Calculated properties

MoVS₂Te₂ (P6̄m2, #187), Cl_S, x_Cl = 12.5% by PBE+D3(BJ) -> density of states within about 0.4 eV of the Fermi energy 0.642 states/eV per atom, spin polarization near the Fermi level -12.79 %, net magnetic moment of the simulation cell (spin only) 3.602 Bohr magnetons, maximum atom-resolved spin moment 0.644 Bohr magnetons
Pd₄SeO₃ (I4̄2m, #121) by DFT-LDA -> density of states within about 0.4 eV of the Fermi energy 0.338 states/eV per atom, enthalpy of mixing ΔH_mix from the P42/mmc end members PdO and PdSe 147.6 meV per atom
SrIn₂As₂ (112̄0) surface (P6₃/mmc, #194), d_slab = 8.6 Å by PET-OMAD-S (machine-learned potential) -> specific surface energy 0.68 J/m^2
ZrO₂ (100) surface (Pca2₁, #29), d_slab = 10.6 Å by RPBE (remark: doubtful: the cells may differ in a second way, such as a distortion that only some of them made, so their differences needn't come from the stated change) -> electron affinity (EA) 3.02 eV; vs measured: ZrO2 (phase not stated): electron affinity = 2.5 eV
ZrTiN₂ (R3̄m, #166), neutral Nᵢ, 28-atom supercell by DFT (PBEsol) -> density of states within about 0.4 eV of the Fermi energy 0.348 states/eV per atom
BaSrZrTiO₆ (Pmmm, #47) by mBJ (remark: doubtful) -> directional harmonic mean hole mass ⟨1/m_h*⟩⁻¹ 1.671 m₀
TaMoS₂Te₂ (P6̄m2, #187) by DFT (PBE) -> density of states within about 0.4 eV of the Fermi energy 0.529 states/eV per atom
YNbO₄ (001) surface (P2/c, #13), d_slab = 5.3 Å by PBE0@PBE -> valence band maximum below the vacuum level 8.84 eV
Cd₆S₅Se (P3m1, #156), In_Cd (site 3 of 6), 1 in every 18 substituted by DFT (PBE) -> cell length a 4.241 angstrom, length of lattice vector c 20.80 angstrom, average distance from the dopant site to its 4 nearest neighbors 2.623 angstrom, relative variation of the volume per atom 1.083 %
Na₂AgAl₃O₆ (C2/m, #12), Pb_Al (site 2 of 2), 1 in every 12 substituted by DFT (PBEsol) -> computed largest energy gap near the Fermi level 1.184 eV, computed gap between the highest occupied and lowest unoccupied levels 0.000 eV
Al₄SnO₈ (C2/m, #12) by DFT (PBEsol) -> cell length a 11.67 angstrom, length of lattice vector b 3.008 angstrom, length of lattice vector c 9.379 angstrom
Mg₃ZnCd₂O₆ (Pm, #6) by r2SCAN meta-GGA -> enthalpy of mixing ΔH_mix from the Pm end members MgZnO₂ and MgCdO₂ 0.820 meV per atom